- sodium lanthanum oxide (space group R-3m): r²SCAN+rVV10 lowest optical phonon frequency 112 cm⁻¹, highest phonon frequency at Γ with the non-analytical term correction 522 cm⁻¹, vibrational frequency of Na with all other atoms fixed 163 cm⁻¹
- β-mercury peroxide: r²SCAN+D4 lowest optical phonon frequency 6 cm⁻¹, highest phonon frequency at Γ with the non-analytical term correction 850 cm⁻¹, total hyperbolic bandwidth 148 cm⁻¹, lowest polar transverse optical phonon frequency ω_TO 84 cm⁻¹
- WMoO6 (space group Pc): r²SCAN+rVV10 lowest optical phonon frequency 70 cm⁻¹, highest phonon frequency at Γ with the non-analytical term correction 1042 cm⁻¹
- NaPb2SbTe4 (space group Cmmm): r²SCAN+rVV10 lowest optical phonon frequency 32 cm⁻¹, highest phonon frequency at Γ with the non-analytical term correction 143 cm⁻¹
- NaInCl2 (space group P4/mmm): r²SCAN+rVV10 lowest optical phonon frequency -51 cm⁻¹, highest phonon frequency at Γ with the non-analytical term correction 209 cm⁻¹
- tantalum oxide dichloride (space group C2/m): r²SCAN+rVV10 lowest optical phonon frequency 65 cm⁻¹, highest phonon frequency at Γ with the non-analytical term correction 871 cm⁻¹
- Ta3SnH2 (space group Ama2): DFT (r2SCAN) lowest optical phonon frequency 88 cm⁻¹, maximum phonon frequency ω_max at the Gamma point (no NAC) 1568 cm⁻¹, in-phase vibration frequency of H and its periodic replicas 1277 cm⁻¹
- Na2TlBi (space group Fm-3m): r²SCAN+rVV10 lowest optical phonon frequency 26 cm⁻¹, highest phonon frequency at Γ with the non-analytical term correction 159 cm⁻¹, in-phase vibration frequency of Tl and its periodic replicas 38 cm⁻¹